Computed values

We ran r2SCAN+rVV10 on the reaction H2O → OH* + H* (dissociative adsorption) on pristine Ti(0001) surface (lateral cell area of 1.19 nm²) (remark: r2SCAN+rVV10's magnetism here may be an artefact) and found that its R(H-O) in the transition-state geometry, bond broken is 1.07 Å and its lower bound on ν_imag at the transition state is 323 1/cm.

We ran r2SCAN+rVV10 on the reaction OH* + H2S → SH* + H2O (surface group's replacement) on rutile SnO2(110), hydroxylated with 4.7 terminal OH/nm² and 4.7 bridging OH/nm² (lateral cell area of 1.29 nm²) (remark: sensitive to the slab's thickness) and found that its R(H-O) in the transition-state geometry, new bond is 1.01 Å, its R(Sn-S) in the transition-state geometry, new bond is 3.15 Å, its R(S-H) in the transition-state geometry, bond broken is 1.89 Å, its R(Sn-O) in the transition-state geometry, bond broken is 2.46 Å and its lower bound on ν_imag at the transition state is 142 1/cm.